## PdCrO4 (space group Cmmm), spin-parallel state
LDA results
density of states N(E) averaged over approximately EF ± 0.4 eV: 0.468 states/eV per atom
spin polarization near EF: 23.74 %
maximum local spin moment: 1.126 Bohr magnetons